Calculated properties

Crystal  Space group  Theory  Result  measured
GdCrBr6  C2, No. 5  r²SCAN+U+rVV10  electron mass (at 7° from [101]) 1.4 m_e; electron mass (along b) 4.7 m_e; electron mass (at 6° from [10−1]) 20 m_e  -
MgMn4O8  R-3m, No. 166  r²SCAN+U  electron mass (in the ab plane) 1.3 m_e; electron mass (along c) 2.4 m_e  -
LiLaW2O8  P-1  r²SCAN  electron mass (at 18° from the normal to the bc plane) 6.8 m_e; electron mass (at 17° from [011]) 7.4 m_e; electron mass (at 10° from [11−1]) 12 m_e  -
Sr8As5I  I-4, No. 82  r²SCAN+rVV10  electron mass (in the ab plane) 1.6 m_e; electron mass (along c) 0.99 m_e  -
C10H22Br2N2  C2/c, No. 15  r²SCAN+rVV10  electron mass (at 14° from [101]) 1.2 m_e; electron mass (at 14° from [10−1]) 1.4 m_e; electron mass (along b) 1.9 m_e  -
Zn4MnS5  P3m1  r²SCAN  electron mass (in the ab plane) 2.2 m_e; electron mass (along c) 22 m_e  -
CH3OSCl  P21/c, No. 14  r²SCAN+rVV10  electron mass (at 3° from a) 0.30 m_e; electron mass (along b) 3.1 m_e; electron mass (at 3° from the normal to the ab plane) 3.6 m_e  -
CdTe  Pnma  r²SCAN+rVV10  electron mass (along b) 0.15 m_e; electron mass (along c) 0.16 m_e; electron mass (along a) 1.5 m_e  CdTe (F-43m): electron mass = 0.11 m_e (298 K), electron mass = 0.096 m_e (298 K, density-of-states)
Tl3CeBi2S6  C2/m, No. 12  r²SCAN+rVV10  electron mass (at 6° from [10−1]) 0.17 m_e; electron mass (along b) 0.39 m_e; electron mass (at 11° from [101]) 0.42 m_e  -
Sr3InAlO6  R-3c  r²SCAN  electron mass (in the ab plane) 0.48 m_e; electron mass (along c) 0.32 m_e  -
Ca2MgNpN4  I4/mmm  r²SCAN  electron mass (in the ab plane) 2.0 m_e  -
C26H10F2N4S2  P-1, No. 2  r²SCAN+rVV10  electron mass (at 6° from the normal to the bc plane) 0.80 m_e; electron mass (at 6° from [01−1]) 2.3 m_e; electron mass (at 7° from [011]) 27 m_e  -
CsMn2P6O18  P-1, No. 2  r²SCAN+U  electron mass (along [011]) 2.4 m_e  -
RaY2F8  C2/m, No. 12  r²SCAN  electron mass (at 12° from the normal to the ab plane) 0.81 m_e; electron mass (at 12° from a) 0.91 m_e; electron mass (along b) 1.1 m_e  -
GeSiS3  P21/c, No. 14  r²SCAN+rVV10  electron mass (at 28° from the normal to the ab plane) 0.56 m_e; electron mass (along b) 0.58 m_e; electron mass (at 28° from a) 0.77 m_e  -
Cs2Pa3PuO12  R-3m, No. 166  r²SCAN  electron mass (in the ab plane) 42 m_e  -
Sr3CePu2N6  C2/m  r²SCAN  electron mass (at 16° from [10−1]) 1.8 m_e; electron mass (at 26° from [101]) 3.9 m_e; electron mass (along b) 5.1 m_e  -
C20H14I2N4O2  P-1, No. 2  r²SCAN+rVV10  electron mass (at 28° from [1−10]) 1.5 m_e; electron mass (at 2° from [110]) 2.6 m_e  -
CsSeO2Cl  P21/m, No. 11  r²SCAN  electron mass (along a) 0.25 m_e; electron mass (along b) 6.0 m_e; electron mass (normal to the ab plane) 38 m_e  -
Rb3YPu2Te6  C2/m, No. 12  r²SCAN+rVV10  electron mass (along b) 11 m_e; electron mass (at 2° from a) 32 m_e  -
C12H10Br2Se2  P21, No. 4  r²SCAN+rVV10  electron mass (along b) 0.76 m_e; electron mass (along a) 1.5 m_e  -
CsCdAuSe2  Cmme, No. 67  r²SCAN+rVV10  electron mass (along b) 0.23 m_e; electron mass (along a) 0.39 m_e; electron mass (along c) 0.91 m_e  -
Pb2Mn2CrO9  P-1, No. 2  r²SCAN+U  electron mass (at 26° from [1−10]) 2.0 m_e; electron mass (at 19° from [110]) 4.2 m_e; electron mass (at 14° from [011]) 5.0 m_e  -
NiBrCl  Pmn21  r²SCAN+U+rVV10  electron mass (along a) 2.5 m_e; electron mass (along b) 3.7 m_e  -
La3EuO4Cl4  Pmm2, No. 25  r²SCAN  electron mass (along a) 3.0 m_e  -
TiSn(PO4)2  P21/m, No. 11  r²SCAN+rVV10  electron mass (along b) 6.1 m_e; electron mass (at 4° from a) 7.4 m_e; electron mass (at 4° from the normal to the ab plane) 35 m_e  -
CeScO3  Pnma  r²SCAN+U  electron mass (along b) 22 m_e; electron mass (along c) 25 m_e; electron mass (along a) 44 m_e  -
C5H6N2O5  P-1, No. 2  r²SCAN+rVV10  electron mass (at 13° from b) 3.4 m_e; electron mass (at 20° from the normal to the bc plane) 5.0 m_e; electron mass (at 2° from the normal to the ab plane) 38 m_e  -
ordered Rb0.4Li0.6I  C2/m, No. 12  r²SCAN+rVV10  electron mass (at 2° from a) 0.31 m_e; electron mass (along b) 0.33 m_e; electron mass (at 2° from the normal to the ab plane) 0.34 m_e  -
MnV2O5  Cmcm, No. 63  r²SCAN+U  electron mass (along c) 2.2 m_e; electron mass (along b) 4.5 m_e; electron mass (along a) 22 m_e  -
CoFe3(PO4)4  Pm, No. 6  r²SCAN+U  electron mass (along a) 8.6 m_e; electron mass (along b) 20 m_e  -
Ca3Pb(CO3)4  R32, No. 155  r²SCAN  electron mass (in the ab plane) 7.1 m_e; electron mass (along c) 5.6 m_e  -